Relaxed structures from a DFT study of Al on Cd's site at the Te core of the 30° Shockley partial in CdTe (F-43m)

They can include metastable forms and reference structures, such as a clean host or a free molecule. Learned potentials proposed many of the starting structures, and made any amorphous part.

The defect in the dipole's cell (AlCd287Te288, charge -1), relaxed in r2SCAN:
576
Lattice="24.8616 -22.7179 1.0841 23.4425 22.7179 -1.3517 0 0 18.5481" pbc="T T T"
Cd 33.176 11.86 -0.66
Te 30.518 10.883 -0.55
Cd 17.093 11.747 -0.556
Te 17.133 14.607 -0.552
Te 19.819 7.051 -0.49
Te 27.884 7.083 -0.456
Cd 30.541 8.054 -0.528
Te 22.486 10.842 -0.489
Cd 25.161 11.8 -0.489
Te 25.188 14.64 -0.465
Cd 19.822 15.548 -0.474
Cd 27.861 15.614 -0.508
Cd 27.956 4.25 -0.359
Cd 22.494 7.998 -0.448
Te 19.894 18.399 -0.39
Te 27.936 18.448 -0.427
Cd 22.586 19.366 -0.371
Te 30.876 -0.51 -0.128
Cd 25.526 0.465 -0.132
Cd 33.494 0.509 -0.125
Cd 17.466 0.388 -0.012
Te 20.326 -4.255 0.132
Te 28.417 -4.265 0.071
Cd 31.101 -3.35 0.109
Cd 22.998 -3.316 0.062
Te 36.625 -4.22 0.208
Cd 36.607 -7.102 0.322
Te 17.76 -8.019 0.351
Cd 15.026 -3.221 0.39
Cd 12.41 -7.094 0.638
Cd 39.337 -3.395 0.607
Te 9.738 -8.039 0.74
Te 12.408 -4.292 0.71
Cd 7.176 -3.282 0.835
Te 39.595 -0.514 0.906
Te 47.595 -0.505 0.855
Cd 44.945 0.461 0.916
Te 7.266 -0.45 0.956
Cd 4.621 0.497 1.078
Te 4.884 3.329 1.316
Cd 7.6 4.259 1.316
Cd 39.953 4.372 1.322
Te 7.66 7.107 1.425
Te 39.929 7.178 1.409
Cd 10.38 7.973 1.52
Cd 37.236 0.753 1.569
Te 13.127 3.178 1.584
Te 37.252 3.512 1.636
Cd 34.535 8.124 1.629
Te 34.531 10.938 1.648
Cd 13.076 11.783 1.634
Te 15.769 7.031 1.731
Cd 15.788 4.172 1.78
Te 31.898 7.113 1.787
Cd 18.449 7.974 1.819
Te 18.453 10.828 1.772
Te 26.509 10.863 1.829
Cd 21.133 11.773 1.827
Cd 29.176 11.831 1.773
Te 21.169 14.621 1.845
Te 29.188 14.663 1.807
Te 21.272 3.3 1.938
Cd 31.937 4.288 1.87
Te 23.864 7.076 1.877
Cd 26.532 8.027 1.862
Cd 23.849 15.58 1.857
Te 23.922 18.422 1.939
Cd 26.606 19.398 1.9
Cd 13.568 0.315 1.961
Te 29.308 3.289 1.966
Cd 23.94 4.239 1.971
Te 26.872 -0.494 2.197
Te 34.873 -0.509 2.206
Cd 21.527 0.477 2.184
Cd 29.525 0.462 2.177
Te 18.888 -0.482 2.288
Cd 24.398 -18.45 2.44
Te 24.362 -4.257 2.387
Te 32.491 -4.267 2.441
Cd 27.039 -3.329 2.375
Te 21.716 -19.426 2.516
Te 24.471 -15.612 2.531
Cd 27.156 -14.658 2.495
Te 27.176 -11.817 2.525
Cd 29.863 -10.883 2.531
Te 29.85 -8.036 2.495
Cd 24.454 -7.091 2.49
Cd 32.541 -7.125 2.543
Cd 35.189 -3.379 2.492
Cd 19.012 -3.302 2.475
Cd 19.172 -14.615 2.625
Te 35.253 -11.878 2.607
Cd 21.822 -10.857 2.575
Te 21.777 -8.026 2.555
Te 16.371 -4.281 2.648
Te 19.141 -11.792 2.672
Te 37.955 -8.065 2.655
Cd 16.42 -7.094 2.688
Cd 40.654 -7.165 2.848
Cd 13.77 -10.861 2.855
Te 13.758 -8.045 2.928
Te 40.711 -4.3 2.924
Cd 43.423 -3.377 3.016
Cd 8.411 -7.075 3.066
Cd 11.126 -3.261 3.056
Te 8.456 -4.253 3.155
Te 43.6 -0.525 3.224
Cd 40.984 0.505 3.23
Cd 8.592 0.544 3.261
Te 3.285 -0.477 3.388
Te 11.204 -0.463 3.364
Cd 0.63 0.474 3.445
Te 41.187 3.313 3.624
Te 8.948 3.351 3.647
Cd 38.587 8.109 3.741
Cd 11.712 4.19 3.816
Te 11.706 7.05 3.871
Te 35.9 7.211 3.938
Cd 35.856 4.411 3.968
Cd 14.403 7.961 4.041
Te 14.417 10.827 3.97
Cd 33.178 11.869 3.974
Te 17.219 3.28 4.144
Cd 30.543 8.057 4.108
Te 22.487 10.848 4.15
Te 30.521 10.886 4.087
Cd 17.102 11.762 4.087
Cd 25.162 11.803 4.149
Te 17.138 14.619 4.087
Cd 27.857 15.615 4.131
Te 33.284 3.315 4.196
Cd 19.889 4.226 4.244
Te 19.823 7.068 4.152
Te 27.888 7.085 4.182
Cd 22.5 8.006 4.192
Te 25.185 14.643 4.174
Cd 19.829 15.554 4.166
Te 19.901 18.405 4.248
Te 27.918 18.45 4.218
Te 25.305 3.295 4.301
Cd 27.96 4.252 4.279
Cd 22.596 19.368 4.267
Te 14.936 -0.52 4.456
Te 22.873 -0.483 4.514
Te 30.874 -0.512 4.51
Cd 25.526 0.468 4.505
Cd 33.492 0.506 4.513
Cd 17.544 0.481 4.613
Te 25.715 -19.409 4.75
Cd 28.407 -18.444 4.717
Te 28.407 -4.265 4.706
Cd 31.093 -3.353 4.745
Cd 23.021 -3.313 4.71
Cd 20.426 -18.435 4.841
Te 28.491 -15.602 4.808
Cd 31.186 -14.665 4.825
Cd 25.832 -10.874 4.843
Te 25.802 -8.034 4.811
Cd 28.485 -7.107 4.806
Te 20.358 -4.257 4.795
Te 36.626 -4.219 4.843
Te 20.468 -15.603 4.936
Cd 23.15 -14.651 4.853
Te 23.15 -11.815 4.89
Te 31.215 -11.816 4.85
Cd 33.916 -10.907 4.915
Te 33.919 -8.043 4.868
Cd 20.434 -7.083 4.879
Cd 17.802 -10.861 5.004
Te 17.768 -8.039 5
Cd 36.609 -7.101 4.957
Cd 15.055 -3.281 5.01
Te 15.123 -11.793 5.158
Cd 39.338 -3.394 5.243
Cd 12.417 -7.088 5.259
Te 9.741 -8.029 5.373
Te 12.414 -4.276 5.36
Cd 7.15 -3.276 5.485
Te 39.596 -0.513 5.541
Te 47.599 -0.503 5.492
Te 7.265 -0.44 5.594
Cd 44.948 0.461 5.55
Cd 4.615 0.5 5.715
Cd 12.611 0.368 5.819
Te 4.873 3.333 5.952
Cd 7.583 4.271 5.959
Cd 39.955 4.369 5.959
Te 39.93 7.176 6.045
Te 7.653 7.117 6.067
Cd 37.237 0.752 6.206
Te 13.031 3.215 6.157
Cd 10.363 8.008 6.181
Te 37.253 3.512 6.274
Cd 34.534 8.123 6.265
Te 34.531 10.938 6.282
Cd 13.077 11.794 6.278
Cd 15.752 4.098 6.425
Te 15.746 6.981 6.371
Te 31.897 7.112 6.425
Te 18.445 10.811 6.411
Cd 29.175 11.83 6.409
Te 29.186 14.662 6.444
Cd 31.936 4.288 6.508
Te 23.864 7.075 6.515
Cd 18.421 7.953 6.46
Cd 26.532 8.026 6.499
Te 26.508 10.863 6.467
Cd 21.125 11.764 6.467
Te 21.167 14.614 6.485
Cd 23.846 15.577 6.498
Te 21.274 3.294 6.578
Te 29.307 3.288 6.606
Cd 23.94 4.237 6.61
Te 23.922 18.42 6.582
Cd 26.606 19.398 6.553
Te 26.869 -0.495 6.835
Te 34.874 -0.51 6.843
Cd 21.519 0.467 6.817
Cd 29.523 0.461 6.816
Te 18.878 -0.476 6.929
Te 24.363 -4.258 7.042
Cd 27.04 -3.33 7.019
Te 21.717 -19.425 7.148
Cd 24.399 -18.45 7.074
Cd 27.159 -14.66 7.129
Te 29.851 -8.038 7.127
Cd 24.454 -7.092 7.129
Te 32.493 -4.269 7.074
Cd 35.19 -3.379 7.127
Cd 18.989 -3.302 7.1
Te 24.473 -15.613 7.162
Te 27.178 -11.818 7.157
Cd 21.822 -10.858 7.214
Cd 29.866 -10.885 7.166
Te 21.777 -8.027 7.199
Cd 32.543 -7.128 7.178
Cd 19.173 -14.615 7.266
Te 35.248 -11.851 7.252
Te 19.142 -11.792 7.32
Te 37.956 -8.056 7.294
Cd 16.427 -7.081 7.316
Te 16.355 -4.276 7.347
Cd 13.769 -10.863 7.485
Cd 40.655 -7.16 7.487
Te 13.764 -8.048 7.551
Te 40.712 -4.295 7.561
Cd 8.407 -7.074 7.696
Cd 43.424 -3.374 7.651
Cd 11.124 -3.269 7.699
Te 8.45 -4.252 7.795
Te 43.601 -0.522 7.859
Cd 8.56 0.511 7.934
Cd 40.983 0.504 7.866
Te 3.287 -0.477 8.03
Te 11.17 -0.474 8.061
Cd 0.631 0.475 8.084
Te 8.911 3.331 8.288
Te 41.187 3.312 8.262
Cd 11.658 4.179 8.44
Cd 38.59 8.105 8.376
Te 11.695 7.043 8.509
Cd 35.857 4.412 8.605
Te 35.901 7.213 8.575
Te 14.413 10.816 8.607
Cd 33.174 11.858 8.607
Cd 14.397 7.947 8.675
Cd 30.538 8.052 8.745
Te 30.516 10.882 8.724
Cd 17.098 11.755 8.724
Te 17.135 14.613 8.725
Te 17.199 3.237 8.779
Te 33.286 3.316 8.833
Te 19.813 7.051 8.786
Te 27.882 7.081 8.821
Cd 22.49 7.996 8.827
Te 22.485 10.84 8.788
Cd 25.159 11.799 8.787
Te 25.187 14.639 8.814
Cd 19.824 15.55 8.803
Cd 27.86 15.613 8.772
Te 14.914 -0.61 8.934
Te 25.298 3.288 8.942
Cd 19.863 4.205 8.873
Cd 27.953 4.247 8.918
Te 19.895 18.401 8.885
Te 27.933 18.447 8.864
Cd 22.586 19.367 8.904
Te 30.877 -0.513 9.146
Cd 25.518 0.46 9.142
Te 22.862 -0.491 9.152
Cd 33.494 0.507 9.15
Te 28.419 -4.269 9.341
Cd 17.454 0.417 9.259
Te 25.713 -19.408 9.388
Cd 28.404 -18.443 9.359
Te 28.488 -15.601 9.447
Te 25.81 -8.04 9.445
Cd 28.492 -7.111 9.442
Te 20.318 -4.257 9.447
Cd 31.103 -3.354 9.381
Cd 22.991 -3.32 9.355
Cd 20.428 -18.444 9.476
Cd 23.155 -14.658 9.488
Cd 31.181 -14.662 9.471
Te 23.157 -11.822 9.523
Te 31.213 -11.813 9.491
Cd 25.839 -10.879 9.478
Te 33.917 -8.037 9.51
Cd 20.433 -7.083 9.521
Te 36.626 -4.217 9.481
Te 20.474 -15.612 9.57
Cd 33.911 -10.898 9.567
Cd 17.798 -10.849 9.646
Cd 36.608 -7.098 9.598
Te 17.757 -8.022 9.651
Cd 15.043 -3.245 9.735
Te 15.125 -11.796 9.789
Cd 12.411 -7.118 9.875
Cd 39.338 -3.393 9.881
Te 9.734 -8.039 10.005
Te 12.42 -4.308 9.991
Cd 7.173 -3.289 10.146
Te 47.596 -0.504 10.127
Te 39.597 -0.513 10.179
Cd 44.945 0.461 10.188
Te 7.246 -0.452 10.266
Cd 12.8 0.399 10.425
Cd 4.599 0.501 10.366
Te 4.868 3.331 10.594
Cd 7.578 4.267 10.612
Cd 39.954 4.369 10.596
Te 7.652 7.113 10.709
Te 39.929 7.175 10.683
Cd 37.237 0.752 10.842
Te 13.033 3.246 10.774
Cd 10.366 7.991 10.831
Te 37.253 3.511 10.911
Cd 34.532 8.12 10.903
Te 34.526 10.935 10.919
Cd 13.075 11.785 10.915
Te 15.748 6.981 11.008
Te 18.444 10.805 11.048
Cd 29.177 11.832 11.049
Cd 15.754 4.104 11.051
Cd 31.936 4.287 11.144
Te 31.895 7.112 11.061
Cd 18.425 7.947 11.098
Cd 26.524 8.024 11.137
Te 26.51 10.861 11.105
Cd 21.122 11.76 11.104
Te 21.163 14.609 11.121
Te 29.2 14.666 11.083
Cd 23.842 15.573 11.134
Te 21.254 3.281 11.212
Te 29.308 3.288 11.242
Cd 23.923 4.229 11.247
Te 23.855 7.068 11.152
Te 23.912 18.416 11.217
Cd 26.593 19.395 11.184
Te 26.873 -0.497 11.468
Te 34.874 -0.509 11.48
Cd 21.512 0.458 11.456
Cd 29.525 0.461 11.45
Cd 27.052 -3.33 11.649
Te 18.864 -0.497 11.558
Cd 24.399 -18.451 11.714
Te 24.378 -4.266 11.662
Te 32.494 -4.27 11.716
Te 21.716 -19.425 11.788
Te 24.473 -15.613 11.802
Cd 27.159 -14.661 11.77
Te 27.178 -11.819 11.797
Cd 21.83 -10.871 11.847
Cd 29.866 -10.886 11.81
Te 21.79 -8.041 11.825
Te 29.852 -8.039 11.768
Cd 24.465 -7.099 11.763
Cd 32.544 -7.129 11.823
Cd 35.19 -3.379 11.766
Cd 19 -3.303 11.784
Cd 19.176 -14.63 11.897
Te 35.247 -11.864 11.893
Te 19.149 -11.808 11.945
Te 37.954 -8.063 11.931
Cd 16.42 -7.157 11.999
Cd 13.77 -10.895 12.121
Cd 40.652 -7.164 12.124
Te 16.312 -4.31 12.102
Te 13.753 -8.074 12.177
Te 40.709 -4.299 12.198
Cd 8.424 -7.071 12.334
Cd 43.421 -3.376 12.289
Cd 11.177 -3.242 12.31
Te 8.508 -4.247 12.449
Te 43.6 -0.524 12.497
Cd 40.983 0.503 12.504
Te 11.24 -0.447 12.615
Cd 8.602 0.509 12.571
Te 3.27 -0.48 12.672
Cd 0.618 0.476 12.723
Te 8.928 3.327 12.929
Te 41.186 3.312 12.9
Cd 38.587 8.102 13.016
Cd 11.684 4.149 13.107
Cd 35.857 4.41 13.242
Te 11.701 7.017 13.155
Te 35.899 7.211 13.212
Te 14.411 10.808 13.245
Cd 33.191 11.886 13.247
Cd 14.396 7.939 13.315
Te 17.16 3.161 13.414
Te 19.796 7.013 13.423
Cd 30.545 8.066 13.382
Te 22.476 10.824 13.423
Te 30.533 10.897 13.36
Cd 17.095 11.751 13.36
Cd 25.149 11.789 13.423
Te 17.133 14.609 13.361
Te 25.181 14.63 13.448
Cd 19.822 15.548 13.44
Cd 27.854 15.604 13.406
Te 33.285 3.315 13.47
Cd 19.824 4.159 13.511
Te 27.89 7.088 13.455
Cd 22.47 7.976 13.463
Te 19.893 18.399 13.522
Te 27.917 18.439 13.49
Cd 22.585 19.366 13.542
Te 25.302 3.293 13.573
Cd 27.958 4.254 13.552
Te 14.936 -0.863 13.762
Te 22.873 -0.489 13.783
Te 30.876 -0.511 13.784
Cd 25.527 0.466 13.775
Cd 33.493 0.506 13.788
Cd 17.471 0.346 13.902
Te 25.712 -19.408 14.028
Cd 28.404 -18.444 14.005
Te 28.416 -4.266 13.98
Cd 31.1 -3.352 14.019
Cd 23.041 -3.315 13.979
Cd 20.427 -18.443 14.115
Te 28.489 -15.602 14.088
Cd 23.152 -14.659 14.127
Cd 31.186 -14.669 14.118
Te 31.214 -11.82 14.132
Cd 25.837 -10.879 14.116
Te 25.81 -8.04 14.085
Cd 28.491 -7.109 14.08
Te 20.379 -4.282 14.062
Te 36.625 -4.221 14.119
Te 20.471 -15.611 14.21
Te 23.156 -11.823 14.164
Cd 33.916 -10.915 14.213
Te 33.918 -8.05 14.15
Cd 20.46 -7.109 14.153
Cd 36.606 -7.103 14.234
Cd 17.811 -10.903 14.281
Te 17.796 -8.077 14.287
Al 15.077 -3.379 14.311
Te 15.122 -11.798 14.434
Cd 12.462 -7.121 14.517
Cd 39.336 -3.395 14.518
Te 9.77 -8.005 14.645
Te 12.576 -4.268 14.601
Cd 7.148 -3.292 14.761
Te 39.596 -0.515 14.816
Te 47.593 -0.505 14.769
Cd 44.942 0.46 14.828
Te 7.245 -0.461 14.873
Cd 4.605 0.504 14.994
Cd 12.685 0.266 15.106
Te 4.881 3.332 15.232
Cd 39.954 4.368 15.234
Cd 7.603 4.251 15.265
Te 39.929 7.175 15.323
Te 13.07 3.133 15.397
Te 7.661 7.099 15.351
Cd 37.237 0.751 15.478
Te 37.253 3.511 15.548
Cd 10.385 7.953 15.493
Cd 34.535 8.127 15.538
Te 15.747 6.958 15.641
Te 34.532 10.943 15.557
Cd 13.071 11.781 15.55
Cd 15.768 4.078 15.709
Te 31.898 7.116 15.697
Cd 18.419 7.939 15.731
Te 18.442 10.798 15.682
Te 26.509 10.861 15.738
Cd 21.12 11.757 15.739
Cd 29.177 11.828 15.683
Te 29.194 14.66 15.715
Te 21.263 3.292 15.844
Cd 31.937 4.291 15.78
Te 23.86 7.073 15.785
Cd 26.529 8.025 15.771
Te 21.163 14.607 15.756
Cd 23.842 15.573 15.769
Cd 26.597 19.395 15.82
Te 29.308 3.291 15.877
Cd 23.932 4.236 15.879
Te 23.915 18.416 15.853
Te 26.871 -0.493 16.106
Te 34.874 -0.51 16.117
Cd 21.54 0.474 16.091
Cd 29.524 0.464 16.087
Te 18.897 -0.478 16.206
Te 24.377 -4.261 16.309
Cd 19.017 -3.288 16.34
Cd 27.052 -3.326 16.291
Te 21.715 -19.426 16.426
Cd 24.396 -18.451 16.353
Te 24.47 -15.613 16.441
Cd 27.155 -14.66 16.408
Te 27.176 -11.818 16.436
Cd 29.863 -10.884 16.445
Te 29.851 -8.037 16.405
Cd 24.467 -7.095 16.403
Te 32.493 -4.268 16.351
Cd 35.19 -3.38 16.403
Cd 19.177 -14.632 16.542
Te 35.252 -11.893 16.536
Cd 21.83 -10.869 16.489
Te 21.793 -8.038 16.476
Cd 32.542 -7.126 16.455
Te 16.33 -4.271 16.477
Te 19.152 -11.81 16.598
Te 37.952 -8.067 16.567
Cd 16.413 -7.125 16.568
Cd 13.772 -10.868 16.764
Te 13.754 -8.046 16.844
Cd 40.65 -7.166 16.76
Te 40.708 -4.301 16.835
Cd 43.419 -3.377 16.927
Cd 8.418 -7.082 16.978
Te 8.489 -4.263 17.045
Cd 11.143 -3.211 16.957
Te 43.597 -0.525 17.136
Cd 40.981 0.503 17.142
Cd 8.663 0.435 17.163
Te 3.281 -0.48 17.304
Te 11.265 -0.479 17.366
Cd 0.627 0.475 17.36
Te 41.186 3.311 17.537
Te 8.946 3.278 17.567
Cd 11.725 4.008 17.746
Cd 38.589 8.113 17.653
Te 11.721 6.923 17.795
Te 35.901 7.216 17.847
Cd 35.857 4.415 17.878
Cd 14.385 7.931 17.939
Te 14.409 10.801 17.876
Te 17.21 3.227 18.064
Te 33.286 3.318 18.106
Cd 19.866 4.204 18.149
Te 14.886 -0.553 18.237
Te 25.3 3.292 18.209
Te 22.872 -0.485 18.427
Cd 28.406 -18.446 18.637
Te 25.714 -19.409 18.664
Te 28.486 -15.603 18.722
Cd 31.181 -14.665 18.743
Te 25.809 -8.037 18.726
Cd 28.49 -7.107 18.718
Cd 20.427 -18.444 18.754
Cd 23.153 -14.656 18.766
Te 23.156 -11.821 18.805
Te 31.213 -11.816 18.765
Cd 25.836 -10.876 18.755
Cd 33.913 -10.906 18.835
Te 33.917 -8.044 18.783
Cd 20.435 -7.082 18.785
Te 20.473 -15.613 18.852
Cd 17.798 -10.846 18.909
Te 15.123 -11.787 19.072
